First-principles data

[r2SCAN meta-GGA] indium phosphide (InP) (space group F4̄3m, No. 216), constant hydrostatic P = −2 GPa, tension ∥ [111], other σij relaxed, σ and ε referenced to the state under P alone: volume change (at 15% tensile strain) = 11.7 %, volume change (at 16.2% tensile strain) = 13.0 %, volume change (at 17.5% tensile strain) = 14.4 %
[ωB97M-V//ωB97X-D3(BJ)] gaseous Sb(SiMe3)2, name: bis(trimethylsilyl)antimony: Sb 5p share of the orbital emptied by vertical ionization = 90 %, root-mean-square radius of the orbital emptied by vertical ionization = 1.9 Å
[rev-vdW-DF2 on r2SCAN+rVV10 geometries] a-Al₂SiO₅, reaction Si-O + H2O → Si-OH + H-O of one molecule with one Si-O bond, attack on Si bonded to 4 O, cleaving one typical 1.6 Å bond to O that bridges 2 Si at 137° (remark: the same calculation in r2SCAN+rVV10 missed its lab check on reaction energies; a learned potential made the glass; other bonds change too; the search is unsure in glasses with a metal; the attacked bond doesn't fully break): reaction energy (from the free gas and the empty glass, negative if favourable) = 0.84 eV
[r2SCAN meta-GGA] oxygen vacancy (V_O) close to the interface between amorphous HfO₂ and amorphous Al₂O₃, d = 1.7 Å from interface 2 into a-HfO₂, first shell 1 Al / 2 Hf, EF = EV (a-HfO₂), μ ref. O₂ molecule (remark: one site in one model; includes a wider rearrangement of the stack; not converged with the cell's size; a lower structure may be missing; not checked against measurements): formation energy (charge +2) = -0.61 eV
[DD-r2SCAN] monoclinic HfO2 (space group P21/c), interstitial Ir, net spin 1 μB at charge +2 and 0 μB at charge +1 (remark: such values missed their lab check): relaxation energy (charge +2, from the geometry of charge +1) = 0.94 eV, Huang Rhys factor (charge +2, from the geometry of charge +1) = 26, effective phonon energy (charge +2, along the +2/+1 configuration coordinate) = 29 meV, relaxation energy (charge +1, from the geometry of charge +2) = 1.01 eV, Huang Rhys factor (charge +1, from the geometry of charge +2) = 27, effective phonon energy (charge +1, along the +2/+1 configuration coordinate) = 31 meV
[transition-state theory on r2SCAN+rVV10 (no better than guessing on published processes)] bare TiN(100) versus amorphous SiO₂ with 4.1 OH per nm², initial uptake of WF6 after the inhibitor butanethiol (100 Pa; a layer with a one-molecule gap in each cell wherever it stays), at 10 Pa precursor (remark: this method missed its lab check on sticking probabilities; first steps on ideal surfaces, not a film's selectivity; one patch of a glass that a learned potential made; the slab has a lower form; this approach missed its lab check on selectivity; uptake on TiN(100) is rough): log10 of the uptake rate on TiN(100) over that on SiO2 (250 °C) = 4.2
[r2SCAN meta-GGA] the Σ29 (730)[001] symmetric tilt grain boundary in bcc Ta (remark: this method missed its lab check): grain boundary energy = 1.633 J/m², excess volume per area = 0.24 Å
[harmonic transition-state theory on rev-vdW-DF2] dissociation of adsorbed CCHCHCHCH(C)O into adsorbed CCHCCHCH(C)O and H on Ru(101̄5) (remark: this method missed its lab check on barriers): log10 of the forward rate constant in s⁻¹ (200 °C) = 1.8, log10 of the forward rate constant in s⁻¹ (300 °C) = 3.8, log10 of the forward rate constant in s⁻¹ (400 °C) = 5.3, log10 of the backward rate constant in s⁻¹ (300 °C, per site at unit coverages) = 6.4